1. [Sb(C2H3O2)(OH)2(H2O)] in water, seesaw, singlet, ligand bound by 1 carboxyl O; ligand, in any protonation state: acetate: ωB97M-V/SMD//B3LYP-D4 with no outer waters Wiberg bond order from Sb to the ligand's carboxyl O 0.47, lowest Wiberg bond order from Sb to hydroxide 0.71, highest Wiberg bond order from Sb to hydroxide 0.72, Wiberg bond order from Sb to water 0.15